First-principles data

r2SCAN+rVV10 predicts that a vacuum-separated Hf₀.₅Zr₀.₅O₂ (111) slab containing 5 cation layers and constructed from the monoclinic structure (space group P21/c) (Hf and Zr on alternate atomic planes, top and bottom surfaces each with 4 O exchanged for 4 NH per 49 Å² cell) (remark: not checked against measurements; sensitive to the arrangement of H) has an average bond length of 2-fold coordinated O at the surface with the lower vacuum level of 2.00 Å, a mean Bader partial charge of O with cation coordination number 2 at the lower-vacuum-level termination of -1.29 e, an average bond length of 3-fold coordinated O at the surface with the lower vacuum level of 2.12 Å, a mean Bader partial charge of O with cation coordination number 3 at the lower-vacuum-level termination of -1.33 e, an average bond length of 4-fold coordinated O at the surface with the lower vacuum level of 2.22 Å and a mean Bader partial charge of O with cation coordination number 4 at the lower-vacuum-level termination of -1.34 e. r2SCAN+rVV10 predicts that a substrate-free HfO₂ film 2 cation layers thick, cut parallel to the (111) plane of the non-polar Pbcn crystal (clean slab, indexed to a 4.9 × 5.7 × 5.2 Å bulk cell) (remark: not checked against measurements) has an avg. bond length of surface O (CN = 2) of 1.97 Å, an average Bader charge of surface O_2c of -1.26 e, an avg. bond length of surface O (CN = 3) of 2.12 Å and an average Bader charge of surface O_3c of -1.34 e. r2SCAN+rVV10 predicts that an unsupported (001) nanosheet comprising 12 cationic layers of orthorhombic Pca21-ZrO₂ (c as the polar axis, unpassivated, surface polarity assigned as cleaved) (remark: not checked against measurements; the film left that phase as it relaxed, and what it became depends on the search) has an average bond length of 2-fold coordinated O at the negative polar surface of 1.98 Å, an average Bader charge of O bonded to 2 cations at the negative polar face of -1.22 e, an average bond length of 4-fold coordinated O at the negative polar surface of 2.23 Å and an average Bader charge of O bonded to 4 cations at the negative polar face of -1.39 e. r2SCAN+rVV10 gives a free-standing (001) film of 10 cation layers cut from rutile (P42/mnm) TiO2 (2×2 cell, with 12 H2O taken up on each face per 84 Å² cell) (remark: not checked against measurements; some molecules are loosely bound and turn easily; sensitive to the arrangement of H) a ⟨M–O⟩ bond length of 2-coordinated O at the higher-vacuum-level termination of 1.85 Å, an average partial charge (Bader) of O with cation coordination number 2 at the higher-vacuum-level termination of -1.13 e, a ⟨d(OH–cation)⟩ for OH bound to 1 cation (higher-vacuum-level surface) of 1.91 Å, an average Bader charge of OH bonded to 1 cation on the surface with the higher vacuum level of -0.61 e, an average bond length of OH bonded to 2 cations on the surface with the higher vacuum level of 1.99 Å and an average net Bader charge of OH with 2 cation neighbors at the higher-vacuum-level surface of -0.62 e.